Simulation summary

At the GGA-PBEsol level, MnFe₂Pt₂Co₇ in Pmm2, #25 shows a density of states within about 0.4 eV of the Fermi level of 1.155 states/eV per atom, a spin polarisation near the Fermi level of -46.71 % and a largest spin moment on one atom of 3.309 μB.